crystal	theory	remark	formation energy relative to Ta(s), CH₄(g), HCl(g), NH₃(g) and H₂(g) [eV]
Ta(CH₃)₃(NH₂)Cl₂/ε-TaN(10-11) (N-terminated surface)	RPBE//rev-vdW-DF2	the same calculation in rev-vdW-DF2 missed its lab check; a bond is so stretched that an adsorbate may be little more than its pieces; a pose with a barely broken bond is lower; some starts fell apart, so it may be short-lived	0.56